First-principles data

Task: estimate the rev-vdW-DF2 result for the band of the symmetric C-H stretch of CH3 bonded to C (one mode per cell) at the reacting site before the step O-H* + O-ZnEt* → (O)2Zn* + C2H6 (earlier: ZnEt2 binds at O-H and loses Et as C2H6) on amorphous InGaZnO<sub>4</sub> surface with 6.9 OH groups per nm² (cell covering 1.2 square nanometres) (remark: such values missed their lab check in r2SCAN+rVV10; one small patch, and a learned potential made the glass).
Answer: harmonic wavenumber 2916 cm-1

Q: What does RPBE//rev-vdW-DF2 give for the reaction Ru(C6H6)(tmm)* → Ru(C6H6)* + tmm* on Ru(0001) precovered with 7.5 NH per nm² (1.59 nm² cell, tmm: trimethylenemethane) (remark: the layer has a lower arrangement that the search missed; the barrier may be too high, as the path starts above the reactants' lowest state; the clean surface's value is doubtful; it binds differently on the clean surface)?
A: The energy of the transition state less that on the clean surface, both relative to the gas is 0.98 eV.

Task: estimate the r2SCAN on HSE06 geometries result for an Al–Hf defect pair (Al<sub>Si</sub>–Hf<sub>Si</sub>) in α-quartz SiO<sub>2</sub> [P3<sub>2</sub>21] (charge 0, spin 1/2, about C1 symmetry, nucleus: Hf with 4 O at 1.90 to 2.01 Å, part of the defect, 2.01 Å from the atom with the most spin) (remark: HSE06, which gave the structure, may spread the hole too far; the isotropic part lacks core polarization).
Answer: isotropic ¹⁷⁷Hf hyperfine coupling a -19.9 MHz and axial ¹⁷⁷Hf hyperfine coupling b (A∥ = a + 2b) 5.25 MHz

Task: estimate the HSE06 hybrid DFT result for praseodymium-doped ZrO<sub>2</sub> in the polar Pca2_1 phase, Pr on 12.5% of cation sites with compensating V_O on 3.12% of O sites (zero external stress, random alloy modelled by one Zr<sub>28</sub>Pr<sub>4</sub>O<sub>62</sub> SQS) (remark: not checked against measurements; the polar phase is strongly distorted).
Answer: mean optical permittivity 4.57

Q: What does HSE06 hybrid DFT give for interstitial Ta in alpha-Al<sub>2</sub>O<sub>3</sub> [R-3c] (spin magnetic moments of 1 and 2 μB in charge states 0 and -1, respectively, metastable in charge state 0) (remark: one charge is never the lowest (negative U); the spin is unsure; such energies were too low in their lab check)?
A: The vertical photoionization energy (electron release from charge -1) is 3.01 eV and the vertical emission energy if radiative (hole capture at charge -1) is 5.10 eV.

Task: estimate the optB88-vdW//rev-vdW-DF2 result for the reaction Hf(CH3)(Cp)* → Hf(CH3)* + (Cp)* on Si-terminated HfSi(210) (axes b < c < a) (remark: the same calculation in rev-vdW-DF2 missed its lab check; the saddle has no imaginary mode on a rigid slab; the barrier may be too low, as DFT didn't follow the whole path; a much lower path may exist; DFT didn't follow the whole path).
Answer: activation barrier from the adsorbed reactant 2.18 eV

Task: estimate the r2SCAN meta-GGA result for Ge on Si's site next to interstitial H in β-Si3N4 [P63/m] (net spin 0 μB at charge +1 and 1 μB at charge 0) (remark: it has rearranged away from the named sites; one charge is never the lowest (negative U); one vibration describes it poorly; from an extrapolated curve; such barriers missed their lab check, and real ones can be far lower).
Answer: classical capture barrier from the configuration-coordinate curves (electron capture at charge +1) 0.62 eV, Marcus capture barrier (electron capture at charge +1) 0.08 eV and Marcus capture barrier (hole capture at charge 0) 0.00 eV

Q: What does LAK on r2SCAN geometries give for an O atom (neighbours Zn at 1.96 Å (which has 4 O), Zn at 1.99 Å (3 O), In at 2.11 Å (5 O), In at 2.46 Å (6 O); 3.05 Å from the defect) at interstitial H (charge -1; as H on metal; nearest metals Zn at 1.6 Å, Zn at 1.7 Å, Ga at 3.0 Å, Ga at 3.1 Å and Zn at 3.6 Å) in amorphous In-Ga-Zn-O (In:Ga:Zn = 1:1:4) (remark: such values missed their lab check; a learned potential made the glass; usually not the lowest form at this charge)?
A: The quadrupole coupling C_Q of ¹⁷O is 1.70 MHz and the field-gradient asymmetry η is 0.72.

Q: What does r2SCAN with semicore states give for a Zn atom (bonded to 5 O at 1.97 to 2.27 Å) in amorphous In-Ga-Zn-O (In:Ga:Zn = 1:3:2) (sample 6, generated by quenching, no defect introduced) (remark: such values missed their lab check; a learned potential made the glass)?
A: The quadrupole coupling C_Q of ⁶⁷Zn is 23.7 MHz.

Q: What does PBEsol on HSE06 geometries give for an As–Mn defect pair (As<sub>N</sub>–Mn<sub>Ga</sub>) in wurtzite GaN [P6<sub>3</sub>mc] (charge -1, spin 5/2, about C3v symmetry, nucleus: Ga with 4 N at 1.95 to 1.96 Å, 4.64 Å from the atom with the most spin)?
A: The quadrupole coupling eQVzz/h of ⁶⁹Ga is 1.27 MHz and the net spin on the atom (in its Voronoi cell) is 0.016 electrons.

Task: estimate the DFT (PBEsol) result for atomic chlorine adsorbed on the (110) surface of RuAl [Pm-3m] ((5 4 -1) vicinal slab (unreconstructed, steps ∥ [1-11], terrace width 10.9 Å), mid-terrace Cl, one Cl per 10.3 Å step length, bonds: 2×Ru (terrace), 1×Al (terrace)) (remark: converged only to about 0.04 eV).
Answer: change in the work function from the clean surface's (the lower of its 2 distinct values) -0.01 eV and change in the work function from the clean surface's (the higher of its 2 distinct values) 0.00 eV

Q: What does RPBE on r2SCAN geometries give for vacancy-mediated migration of Os in MoP [P-6m2] (substitutional on the P site, paired with V_P) (remark: not checked against measurements; an upper bound; activation energies built on it missed their lab check)?
A: The migration barrier (within the (001) plane) is 2.12 eV, the upper bound on the migration barrier (in all three dimensions) is 3.23 eV and the top of the highest hop in which the guest moves (above the lowest guest-vacancy pair) is 1.74 eV.